First-principles data

According to optB88-vdW//rev-vdW-DF2, HCOOH(ads) → HCOO(ads) + H(ads) on Mo(110) at a Cl precoverage of 8.9 nm⁻² (slab area 1.12 × 10⁻¹⁴ cm² per cell) (remark: the same calculation in rev-vdW-DF2 missed its lab check on clean surfaces' barriers; the layer rearranges into a higher form than its reference, and a lower one may exist) has an E_TS − E_IS, with the adsorbed reactant as initial state of 0.58 eV and a transition-state energy relative to the separately adsorbed products of 0.75 eV.